Formula; Symmetry; Functional; n_∞; High-frequency dielectric constant ε_∞; Real refractive index (589 nm); Zero-frequency electronic birefringence Δn(0); Δn(589 nm); Direct absorption onset at α = 1 μm⁻¹ [eV]
rhombohedral Li2TlIO6; R3, rhombohedral; r2SCAN shifted to the HSE06 gap; 2.07; 4.30; 2.17; 0.008; 0.023; 2.99